Pd2Pt2La4As3P (C2, #5), +1% biaxial strain parallel to (001); DFT-r2SCAN; mean in-plane stress, positive in tension 2.277 GPa
Rh3Mn2Sb (P-3m1, #164), +3% biaxial strain parallel to (0001); DFT-PBEsol; mean in-plane stress, positive in tension 9.732 GPa
InBi (indium monobismuthide) (P4/nmm, #129), -1.2% biaxial strain parallel to (100); MS0; mean in-plane stress, positive in tension -0.760 GPa
Al2Mg6Sr (P4/mmm, #123), +1.5% biaxial strain parallel to (001); DFT-PBEsol; mean in-plane stress, positive in tension 0.784 GPa
InSb (Cmcm), -1% biaxial strain in the (100) plane; MS-PBEl; mean in-plane stress, positive in tension -0.855 GPa
Hf2GaRbO6 (P4/mmm, #123), +1.5% biaxial strain parallel to (110); DFT-PBEsol; mean in-plane stress, positive in tension 4.701 GPa
MgPb5Se3Te3 (P3m1, #156), (11-20) biaxial strain, ε∥ = -4.5%, ε⊥ = 0; DFT-PBEsol; mean in-plane stress, positive in tension -6.694 GPa
AlZnBa2 (Imm2, #44), -0.75% biaxial strain parallel to (100); DFT-r2SCAN; mean in-plane stress, positive in tension -0.496 GPa
NiCo2HfO6 (R3), +2.4% biaxial strain in the (0001) plane, other dimensions held; DFT-PBEsol; mean in-plane stress, positive in tension 11.63 GPa
Al4Co3 (I4/mmm, #139), +1.5% biaxial strain parallel to (001); DFT-PBEsol; mean in-plane stress, positive in tension 2.875 GPa
AlFeCo2 (Fm-3m, #225), (110) biaxial strain, ε∥ = +2.4%, ε⊥ = 0; DFT-r2SCAN; mean in-plane stress, positive in tension 10.39 GPa
LiAs3O8 (C2/m, #12), -3% biaxial strain parallel to (001); DFT-PBEsol; mean in-plane stress, positive in tension -6.981 GPa
MgZn2 (C2/c), +1% biaxial strain in the (001) plane; DFT-PBEsol (remark: doubtful); mean in-plane stress, positive in tension 1.046 GPa
fergusonite lutetium orthoniobate, +4.5% biaxial strain parallel to (001); DFT-PBEsol (remark: doubtful); mean in-plane stress, positive in tension 2.147 GPa
HgAsSb (P3m1, #156), (0001) biaxial strain, ε∥ = +2%, ε⊥ = 0; DFT-PBEsol; mean in-plane stress, positive in tension 2.038 GPa
NiFe2W (P4/mmm, #123), (001) biaxial strain, ε∥ = +1.6%, ε⊥ = 0; DFT-r2SCAN; mean in-plane stress, positive in tension 8.060 GPa